DFT results

Crystal	Space group	Functional	Enthalpy of formation [eV/atom]
Ti7S12	P-1, No. 2	DFT-r2SCAN	-1.57
Y2Fe2ZnSi3	Amm2, No. 38	DFT-r2SCAN	-0.61
NaIn3As2Te2	Pmc21, No. 26	r2SCAN+rVV10	-0.51
Ca3EuO4	Pm-3m	DFT-r2SCAN	-3.13
Au4SeS	P4mm, No. 99	r2SCAN+D4	0.03
TlVI3	P63/mmc, No. 194	r2SCAN+rVV10	-0.75
Ca2ZrTe4	Cmmm, No. 65	r2SCAN+rVV10	-1.49
Bi11Sb	Pm	r2SCAN+D4	0.00
TmPdZn	P-62m, No. 189	DFT-PBE	-0.76
ZrCrGe	Pnma, No. 62	DFT-PBE	-0.49
Ti2FeAu2	I4/mmm, No. 139	DFT-r2SCAN	-0.36
Cs3GdCu2S4	R-3m	DFT-r2SCAN	-1.31
Sr4MnRuO8	Cmmm, No. 65	r2SCAN+U	-2.60
Na2CuTaSe4	Fddd, No. 70	DFT-HSE06	-0.91
GaAlTe3	Cc, No. 9	r2SCAN+rVV10	-0.45
U2Ni3B	P63/mmc, No. 194	DFT-r2SCAN	-0.21
CaCu2TeBr2	P-3m1, No. 164	HSEsol	-1.11
ThIrPd	I4/mmm, No. 139	DFT-r2SCAN	-0.81
CoThI5Br	C2/m, No. 12	r2SCAN+U	-1.06
SrMnO2	Cmcm	r2SCAN+rVV10	-2.46
Fe4O3Br6	R3m, No. 160	DFT-PBE	-0.73
TaNbB4	P6/mmm, No. 191	DFT-PBE	-0.69
Ti3TaP4	P3m1, No. 156	DFT-r2SCAN	-1.19
SiAsH	R-3, No. 148	DFT-r2SCAN	-0.04
PbLaSbO6	P6322, No. 182	DFT-r2SCAN	-2.03
SrHgF4	I41/amd	r2SCAN+rVV10	-2.96
MnP2	C2/m, No. 12	DFT-r2SCAN	-0.28
CsI4	P21/c, No. 14	r2SCAN+rVV10	-0.77
LiCo6Ge4P2	P6/mmm, No. 191	DFT-PBE	-0.38
Nb4SiTe4	P4/mcc, No. 124	r2SCAN+rVV10	-0.69
BiTeF	P3m1	r2SCAN+D4	-1.23
CsLiCdTe2	P42/mmc	r2SCAN+rVV10	-1.07